Computed values

vdW-DF2 predicts that Ag2KPCl6 [R3, No. 146] ((0001) biaxial strain, ε = +2%) has an effective mass of electrons of 0.83 m0. PBEsol+D3(BJ) gives C8O4Te2 [Pca21, No. 29] an effective mass of electrons of 2.15 m0. HSE06 predicts that AlTlAgKS4 [I-4, No. 82] has an effective mass of electrons of 0.30 m0. r2SCAN gives NaCrTe2 [P-3m1] (remark: doubtful) an effective mass of electrons of 0.34 m0.